amorphous indium gallium oxide with an atomic In:Ga ratio of 3:1, O atom (bonded to 4 In; to 3 In without the defect; 3.63 Å from the defect) at interstitial H (charge -1; as H on metal; nearest metals Ga at 1.6 Å, In at 2.4 Å, In at 3.1 Å, In at 3.3 Å and Ga at 3.6 Å) | LAK on r2SCAN geometries (remark: such values missed their lab check; a learned potential made the glass; usually not the lowest form at this charge; includes a lasting rearrangement of the glass) | ¹⁷O quadrupole coupling constant (C_Q): 2.63 MHz
amorphous indium zinc oxide with an atomic In:Zn ratio of 1:2, O atom (bonded to 1 In and 3 Zn at 1.92 to 2.10 Å), quenched, defect-free, sample ID 4 | r2SCAN with semicore states (remark: such values missed their lab check; a learned potential made the glass) | ¹⁷O quadrupole coupling constant (C_Q): 2.23 MHz
amorphous indium gallium oxide with an atomic In:Ga ratio of 1:5, O atom (bonded to 3 Ga; 2.57 Å from the defect) at an O vacancy holding one H (charge -1; as H on metal; the missing O was bonded to 3 Ga; nearest metals Ga at 1.7 Å, Ga at 1.8 Å, Ga at 2.2 Å, In at 3.2 Å and Ga at 3.4 Å) | HSE06 on r2SCAN geometries (remark: such values missed their lab check; a learned potential made the glass; metals trap two of the electrons, and in HSE06 such forms are almost never as stable as charge +1) | ¹⁷O quadrupole coupling constant (C_Q): 6.72 MHz
amorphous indium zinc oxide with an atomic In:Zn ratio of 5:1, O atom (bonded to 3 In and 1 Zn; 2.74 Å from the defect) at an O vacancy with one H 3.7 Å away (charge -1; as H on metal; the missing O was bonded to 3 In; the metals nearest to the vacant site are In at 1.9 Å, In at 2.0 Å, In at 2.4 Å, In at 2.7 Å and Zn at 4.0 Å) | DFT-r2SCAN (remark: such values missed their lab check; a learned potential made the glass; the structure isn't a minimum in HSE06; it may ionize in a larger cell; metals trap two of the electrons, and in HSE06 such forms are almost never as stable as charge +1) | ¹⁷O quadrupole coupling constant (C_Q): 2.12 MHz | ηQ: 0.89
amorphous In-Ga-Zn oxide (In:Ga:Zn = 1:4:1), O atom (bonded to 1 In and 2 Ga at 1.92 to 2.20 Å), defect-free, quenched sample 4 | LAK on r2SCAN geometries (remark: such values missed their lab check; a learned potential made the glass) | ¹⁷O quadrupole coupling constant (C_Q): 3.10 MHz
amorphous Ga-Zn oxide (Ga:Zn = 1:5), O atom (bonded to 1 Ga and 2 Zn at 1.79 to 1.95 Å), defect-free, quenched sample 7 | r2SCAN with semicore states (remark: such values missed their lab check; a learned potential made the glass; the sign means little, as η is near 1) | ¹⁷O quadrupole coupling constant (C_Q): -3.76 MHz
amorphous indium gallium oxide with an atomic In:Ga ratio of 1:1, O atom (bonded to 2 In and 1 Ga; 3.34 Å from the defect) at an O vacancy with one H 3.7 Å away (charge -1; as H on metal; the missing O was bonded to 1 In and 2 Ga; the metals nearest to the vacant site are In at 1.5 Å, In at 2.0 Å, In at 2.4 Å, In at 3.3 Å and Ga at 3.3 Å) | DFT-r2SCAN (remark: such values missed their lab check; a learned potential made the glass; it may ionize in a larger cell; metals trap two of the electrons, and in HSE06 such forms are almost never as stable as charge +1) | ¹⁷O quadrupole coupling constant (C_Q): 5.08 MHz | ηQ: 0.28
amorphous In-Zn oxide (In:Zn = 1:3), O atom (bonded to 4 Zn; 3.46 Å from the defect) at interstitial H (charge -1; as a hydroxyl; nearest metals In at 2.5 Å, Zn at 2.5 Å, Zn at 2.6 Å, Zn at 2.6 Å and Zn at 2.7 Å) | DFT-r2SCAN (remark: such values missed their lab check; a learned potential made the glass; it may ionize in a larger cell; metals trap two of the electrons, and in HSE06 such forms are almost never as stable as charge +1; includes a lasting rearrangement of the glass) | ¹⁷O quadrupole coupling constant (C_Q): -1.73 MHz | ηQ: 0.73